Simulation summary

crystal, symmetry, case, functional, remark, result, measured
monoclinic BaCaCoN₂, "C2/m, monoclinic", -, WC, doubtful: it includes the strain energy of another functional's geometry, energy of formation -0.8 eV/atom, -
β-nickel monoaluminide, -, "W atom occupying an Al lattice site, 1 in 16", LDA, -, density of states within about 0.4 eV of the Fermi level 0.522 states/eV per atom, -
trigonal Hf₂S₃Se, "P3m1, trigonal", "neutral missing S atom (site 3 of 3), 24-atom cell", LDA, "doubtful: the moment doesn't fit the electron count, so bands are partly filled on this k-mesh", net spin moment of the cell 0.734 μB; largest spin moment on one atom 0.170 μB, -
ZrTi5C6, C2/m, -, r²SCAN, -, lattice constant a 5.390 Å; lattice constant b 9.335 Å; lattice constant c 5.390 Å, -
Sc₅NiAg₄, -, "(110)-oriented slab, about 9 Å thick (on the ordered crystal's own axes)", r²SCAN, -, work function 3.5 eV, -
tetragonal WCrCo₂, "P4/mmm, tetragonal", -, HSE06, -, density of states within about 0.4 eV of the Fermi level 0.437 states/eV per atom, -
(0001)-oriented rhombohedral Ir₂CoAl₄ surface, "R3̄m, rhombohedral", 19.9 Å film, r2SCAN+rVV10, -, work function 4.6 eV, -
tetragonal Ti₃V₂CN₄, "I4mm, tetragonal", "neutral missing Ti atom (site 3 of 3), 50-atom cell", GGA-PBEsol, -, density of states within about 0.4 eV of the Fermi level 0.494 states/eV per atom, -
monoclinic La₄Ir₂Rh, "C2/m, monoclinic", -, r2SCAN+D3(BJ), -, energy of formation -0.7 eV/atom, -
monoclinic Cu₄ZnAl, "C2/m, monoclinic", -, r²SCAN, -, density of states within about 0.2 eV of the Fermi level 0.255 states/eV per atom, -
orthorhombic ZnTe (zinc telluride), "Pmmn, orthorhombic", "(010) surface plane, 13.2 Å film", HSEsol, -, calculated band gap 2.3 eV, bulk ZnTe (F-43m): band gap 2.26 eV (bulk)
hexagonal LaRh₆Ge₄, "P6̄m2, hexagonal", "neutral missing Ge atom (9-fold site), 33-atom cell, from the pure elements", PET-MAD-S 1.6 (machine-learned potential), -, defect formation energy 3.8 eV, -
RbK2PtO4, I-4m2, "(100) surface, 12.7 Å film", WC, doubtful: it includes the strain energy of another functional's geometry, surface energy 0.5 J/m2, -
GeSi5, Pmn21, "N substituting for Ge, 1 in 4", HSE06, -, calculated gap between filled and empty levels 0.000 eV, -
(110)-oriented tetragonal Ti₅Rh₄Pt surface, "P4/mmm, tetragonal", 6.1 Å film, r2SCAN+SOC, doubtful: it includes the strain energy of another functional's geometry, surface energy 2.1 J/m2, -
(112̄0)-oriented rhombohedral SrNiGe₂ surface, "R3̄m, rhombohedral", 8.0 Å film, LDA, -, density of states within about 0.2 eV of the Fermi level 0.598 states/eV per atom, -